compound  space group  case  functional  remark  result
monoclinic YCuSTe  P21/c, #14  -  r2SCAN+SOC  doubtful: it includes the strain energy of another functional's geometry  enthalpy of formation -1.36 eV atom⁻¹
B2 W0.5Mo0.5  -  neutral Mo vacancy, 32-atom supercell, Mo-rich conditions  DFT-HSE06  doubtful: it includes the strain energy of another functional's geometry  E_form 4.12 eV
monoclinic ScBN2(001) surface  C2/m, #12  t_film = 4.9 Å  DFT-r2SCAN  -  ionisation energy 4.61 eV
triclinic Cu3AgCd2Ge2S2Te6  P1, #1  -  DFT-PBEsol  -  V/N 26.3 Å3/atom
tetragonal Pt8Al(100) surface  I4/mmm, #139  t_film = 16.5 Å  DFT (LDA)  -  work function φ 5.25 eV
tetragonal BeCN2(110) surface  I-42d, #122  t_film = 8.1 Å  DFT-PBEsol  -  CBM depth below vacuum 2.26 eV
MgScZrIr  F-43m  (110) surface, 9.4 Å film  SCAN+rVV10  -  work function φ 4.02 eV
monoclinic Ta3MoAs3P(010) surface  Cm, #8  t_film = 8.4 Å  mBEEF  -  density of states N(E) averaged over approximately EF ± 0.2 eV 0.508 states/eV per atom